1. SrCa2Cu9 (1 0 0) surface in C2/m, No. 12, 12.6-Å-thick slab: HSE06 (remark: doubtful: the k-mesh, or the interpolation on it, may be too coarse) mean density of states in a window of roughly ±0.2 eV centred on E_F 0.280 states/eV per atom
2. SrRh2 in P63/mmc, (10-10) surface, 4.7 Å film: HSE06 mean density of states in a window of roughly ±0.2 eV centred on E_F 0.573 states/eV per atom
3. Ba2Pt6GeAs in R-3m, No. 166: PBEsol mean density of states in a window of roughly ±0.2 eV centred on E_F 0.424 states/eV per atom
4. YAu3 in Pmmn, No. 59: HSE06 mean density of states in a window of roughly ±0.2 eV centred on E_F 0.265 states/eV per atom
5. V6W5Mo (0 0 1) surface in Immm, No. 71, 19.3-Å-thick slab: r²SCAN mean density of states in a window of roughly ±0.2 eV centred on E_F 0.856 states/eV per atom
6. Pb8Te (0 0 1) surface in I4/mmm, No. 139, 7.5-Å-thick slab: r²SCAN (remark: doubtful) mean density of states in a window of roughly ±0.2 eV centred on E_F 0.672 states/eV per atom
7. FeCo5Ga4 (1 1 0) surface in P4/mmm, No. 123, 4.0-Å-thick slab: PBEsol mean density of states in a window of roughly ±0.2 eV centred on E_F 1.369 states/eV per atom, spin polarisation near the Fermi level -60.62 %, highest spin magnetic moment among all atomic sites 2.729 μB
8. RhPd4 (10-11) surface in R-3m, No. 166, 4.7-Å-thick slab: HSE06 (remark: doubtful: the average over energy may be far from the value at the Fermi level itself, and can even change the other way) mean density of states in a window of roughly ±0.2 eV centred on E_F 0.847 states/eV per atom
9. CdSn3Te4 (1 1 0) surface in P4/mmm, No. 123, 12.4-Å-thick slab: r²SCAN (remark: doubtful: the k-mesh, or the interpolation on it, may be too coarse) mean density of states in a window of roughly ±0.2 eV centred on E_F 0.114 states/eV per atom
10. Pt3Sn4 in C2/m, No. 12: mBEEF mean density of states in a window of roughly ±0.2 eV centred on E_F 0.306 states/eV per atom
11. ordered Hf1.5Zr0.5Pd (1 1 0) surface in P4mm, No. 99, 4.6-Å-thick slab: r²SCAN mean density of states in a window of roughly ±0.2 eV centred on E_F 1.037 states/eV per atom
12. Ta4Mo (0001) surface in R-3m, No. 166, 4.7-Å-thick slab: MS0 mean density of states in a window of roughly ±0.2 eV centred on E_F 1.065 states/eV per atom
13. ZnVO3 in Pnma, (001) surface, 7.5 Å film: r²SCAN mean density of states in a window of roughly ±0.2 eV centred on E_F 0.196 states/eV per atom, spin polarisation near the Fermi level 100 %, highest spin magnetic moment among all atomic sites 1.358 μB
14. L12 Mn3Sb in Pm-3m, No. 221: LDA+SOC mean density of states in a window of roughly ±0.2 eV centred on E_F 1.482 states/eV per atom, highest spin magnetic moment among all atomic sites 2.720 μB, largest absolute orbital contribution to an atom's magnetic moment 0.020 μB
15. BaSrIn (1 1 0) surface in F-43m, No. 216, 5.8-Å-thick slab: HSE03 mean density of states in a window of roughly ±0.2 eV centred on E_F 1.525 states/eV per atom
16. Y3Ni2Si2 (1 0 0) surface in Immm, No. 71, 8.0-Å-thick slab: r²SCAN mean density of states in a window of roughly ±0.2 eV centred on E_F 0.870 states/eV per atom
17. NpPd2Ge2 (1 0 0) surface in I4/mmm, No. 139, 8.2-Å-thick slab: PBEsol (remark: doubtful) mean density of states in a window of roughly ±0.2 eV centred on E_F 1.881 states/eV per atom
18. EuFeO3 in Pnma, (100) surface, 10.7 Å film: HSE06 (remark: not the ground state; doubtful: the run may have ended in a false, metastable or unconverged electronic or spin state) mean density of states in a window of roughly ±0.2 eV centred on E_F 0.393 states/eV per atom, spin polarisation near the Fermi level 100 %
19. TaPd2Cu in P4/mmm, No. 123: sX-LDA mean density of states in a window of roughly ±0.2 eV centred on E_F 0.473 states/eV per atom, mean carrier speed at the Fermi energy 6.468 10⁵ m/s
20. MnFeAl2 in Fm-3m, No. 225: rev-vdW-DF2+SOC mean density of states in a window of roughly ±0.2 eV centred on E_F 1.183 states/eV per atom, highest spin magnetic moment among all atomic sites 2.063 μB, largest absolute orbital contribution to an atom's magnetic moment 0.059 μB
21. AgCu9 in P4/mmm, (101) surface, 7.7 Å film: r²SCAN (remark: doubtful: the k-mesh, or the interpolation on it, may be too coarse) mean density of states in a window of roughly ±0.2 eV centred on E_F 0.302 states/eV per atom
22. ScIrSn in P-62m: HSE06 mean density of states in a window of roughly ±0.2 eV centred on E_F 0.394 states/eV per atom
23. MoCo2 (10-10) surface in P63/mmc, No. 194, 8.0-Å-thick slab: MS1 mean density of states in a window of roughly ±0.2 eV centred on E_F 0.967 states/eV per atom, spin polarisation near the Fermi level -13.65 %, highest spin magnetic moment among all atomic sites 1.748 μB
24. GdCuCd in P-62m, (10-10) surface, 6.4 Å film: PBEsol mean density of states in a window of roughly ±0.2 eV centred on E_F 1.879 states/eV per atom, spin polarisation near the Fermi level -43.81 %, highest spin magnetic moment among all atomic sites 7.065 μB